{"formula": "β-Si3N4", "sg": "#176", "case": "carbon at the nitrogen position (C_N), charge 0, spin 1/2, on the N site with 3 Si at a mean 1.73 Å, about C3h symmetry, nucleus: Si with 4 N at 1.73 Å, 4.32 Å from the atom with the most spin, mean of 6 alike", "xc": "r2SCAN on HSE06 geometries", "net unpaired spin inside the atomic Voronoi polyhedron [electrons]": 0.001}
{"formula": "diamond cubic Si", "sg": "Fd-3m", "case": "Ga on Si's site next to Sn on Si's site, charge 0, spin 1/2, about C3v symmetry, nucleus: Sn with 3 Si at 2.53 Å and 1 Ga at 2.66 Å, part of the defect and with the most spin", "xc": "hybrid DFT (HSE06)", "remark": "probably depends on the cell's size", "net unpaired spin inside the atomic Voronoi polyhedron [electrons]": 0.192, "s-projected spin magnetization within the atom's PAW sphere [electrons]": 0.007, "atomic p spin population ρ_p (PAW sphere) [electrons]": 0.128, "d-orbital spin population in the atom's PAW sphere [electrons]": 0.004}
{"formula": "InP", "case": "phosphorus–indium divacancy (V_P–V_In), charge -1, spin 1/2, about C3v symmetry, nucleus: In with 4 P at 2.55 to 2.58 Å, 4.06 Å from the atom with the most spin, mean of 3 alike", "xc": "r2SCAN on HSE06 geometries", "remark": "this charge is never the stable one", "net unpaired spin inside the atomic Voronoi polyhedron [electrons]": 0.008}
{"formula": "Si2N2O", "sg": "#36", "case": "defect pair of a missing silicon atom and fluorine at the oxygen position (V_Si–F_O), charge -2, spin 1/2, about C1 symmetry, nucleus: F with 1 Si at 1.58 Å, part of the defect, 3.0 Å from the atom with the most spin", "xc": "r2SCAN on HSE06 geometries", "net unpaired spin inside the atomic Voronoi polyhedron [electrons]": 0.001}
{"formula": "zinc-blende SiGe", "sg": "F-43m", "case": "P on Si's site next to interstitial H, an ordered alloy, charge +1, spin 1/2, about C3v symmetry, nucleus: Si with 4 Ge at 2.36 to 2.40 Å, 2.36 Å from the atom with the most spin, mean of 3 alike", "xc": "r2SCAN on HSE06 geometries", "remark": "this charge is never the stable one", "net unpaired spin inside the atomic Voronoi polyhedron [electrons]": 0.015}
{"formula": "monoclinic ZrO2", "sg": "P21/c", "case": "Cu on Zr's site, charge +2, spin 3/2, about C1 symmetry, nucleus: Zr with 7 O at 2.04 to 2.36 Å, 2.36 Å from the atom with the most spin", "xc": "r2SCAN on HSE06 geometries", "remark": "a lower, rearranged state exists; the ground state is unsure", "net unpaired spin inside the atomic Voronoi polyhedron [electrons]": -0.018}
{"formula": "GaN", "case": "chromium at the gallium position (Cr_Ga), charge +1, spin 1, about C3v symmetry, nucleus: Ga with 4 N at 1.94 to 1.95 Å, 5.52 Å from the atom with the most spin, mean of 3 alike", "xc": "DD-PBE0 on HSE06 geometries", "net unpaired spin inside the atomic Voronoi polyhedron [electrons]": 0.000}
{"formula": "c-In2O3", "case": "defect pair of a missing indium atom and gallium at the indium position (V_In–Ga_In), charge 0, spin 1/2, on the In site with 6 O at a mean 2.19 Å and the In site with 6 O at a mean 2.19 Å, about C1 symmetry, nucleus: O with 1 O at 1.31 Å and 2 In at 2.44 to 2.47 Å, 1.31 Å from the atom with the most spin", "xc": "r2SCAN on HSE06 geometries", "net unpaired spin inside the atomic Voronoi polyhedron [electrons]": 0.452}
{"formula": "monoclinic HfO2", "case": "carbon at the oxygen position (C_O), charge -1, spin 1/2, on the O site with 4 Hf at a mean 2.20 Å, about C1 symmetry, nucleus: Hf with 6 O at 2.05 to 2.29 Å and 1 C at 2.18 Å, 2.18 Å from the atom with the most spin", "xc": "r2SCAN on HSE06 geometries", "remark": "this charge is never the stable one", "net unpaired spin inside the atomic Voronoi polyhedron [electrons]": 0.016}
{"formula": "α-quartz SiO2", "sg": "#154", "case": "defect pair of interstitial lithium and a missing silicon atom (Li_i–V_Si), charge -2, spin 1/2, about C1 symmetry, nucleus: Si with 4 O at 1.59 to 1.65 Å, 3.59 Å from the atom with the most spin", "xc": "DD-PBE0 on HSE06 geometries", "remark": "HSE06, which gave the structure, may spread the hole too far", "net unpaired spin inside the atomic Voronoi polyhedron [electrons]": 0.007}
{"formula": "GaAs", "case": "gallium-on-arsenic antisite defect (Ga_As), charge -1, spin 1/2, about C3v symmetry, nucleus: Ga with 1 Ga at 2.39 Å and 3 As at 2.46 to 2.50 Å, 2.39 Å from the atom with the most spin, mean of 3 alike", "xc": "r2SCAN on HSE06 geometries", "net unpaired spin inside the atomic Voronoi polyhedron [electrons]": 0.020}
{"formula": "C", "sg": "#227", "case": "copper on a lattice site (Cu_C), charge -1, spin 1, about C2v symmetry, nucleus: Cu with 8 C at 1.76 to 2.49 Å, part of the defect and with the most spin", "xc": "DD-PBE0 on HSE06 geometries", "net unpaired spin inside the atomic Voronoi polyhedron [electrons]": 0.592}
{"formula": "ZnO", "case": "defect pair of a missing oxygen atom and copper at the zinc position (V_O–Cu_Zn), charge +2, spin 1/2, about Cs symmetry, nucleus: Cu with 3 O at 1.85 to 1.89 Å, part of the defect and with the most spin", "xc": "hybrid DFT (HSE06)", "net unpaired spin inside the atomic Voronoi polyhedron [electrons]": 0.732, "s-projected spin magnetization within the atom's PAW sphere [electrons]": 0.006, "atomic p spin population ρ_p (PAW sphere) [electrons]": 0.010, "d-orbital spin population in the atom's PAW sphere [electrons]": 0.713}
{"formula": "zircon-type HfSiO4", "case": "interstitial hydrogen (H_i), charge 0, spin 1/2, about C2 symmetry, nucleus: Si with 4 O at 1.63 to 1.64 Å, 1.91 Å from the atom with the most spin, mean of 2 alike", "xc": "hybrid DFT (HSE06)", "remark": "this charge is never the stable one", "net unpaired spin inside the atomic Voronoi polyhedron [electrons]": 0.001, "s-projected spin magnetization within the atom's PAW sphere [electrons]": -0.003, "atomic p spin population ρ_p (PAW sphere) [electrons]": -0.003, "d-orbital spin population in the atom's PAW sphere [electrons]": 0.004}
{"formula": "4H-SiC", "case": "manganese at the silicon position (Mn_Si), 4H polytype, charge -1, spin 2, on the quasi-cubic site of Si, about Cs symmetry, nucleus: Si with 4 C at 1.87 to 1.90 Å, 3.05 Å from the atom with the most spin", "xc": "PBEsol on HSE06 geometries", "net unpaired spin inside the atomic Voronoi polyhedron [electrons]": 0.009}
{"formula": "θ-Al2O3", "case": "oxygen–aluminum divacancy (V_O–V_Al), charge 0, spin 1/2, on the Al site with 4 O at a mean 1.77 Å and the O site with 3 Al at a mean 1.83 Å, about Cs symmetry, nucleus: Al with 4 O at 1.73 to 1.80 Å, 3.21 Å from the atom with the most spin", "xc": "r2SCAN on HSE06 geometries", "net unpaired spin inside the atomic Voronoi polyhedron [electrons]": -0.001}
{"formula": "InGaZnO4", "sg": "#10", "case": "interstitial nitrogen (N_i), Ga and Zn ordered in rows, charge +2, spin 1/2, about Cs symmetry, nucleus: Ga with 5 O at 1.83 to 2.09 Å, 2.47 Å from the atom with the most spin", "xc": "r2SCAN on HSE06 geometries", "net unpaired spin inside the atomic Voronoi polyhedron [electrons]": -0.001}
{"formula": "zircon-type ZrSiO4", "case": "missing oxygen atom (V_O), charge -1, spin 1/2, about Cs symmetry, nucleus: Zr with 7 O at 2.21 to 2.37 Å, with the most spin", "xc": "PBEsol on HSE06 geometries", "net unpaired spin inside the atomic Voronoi polyhedron [electrons]": 0.485}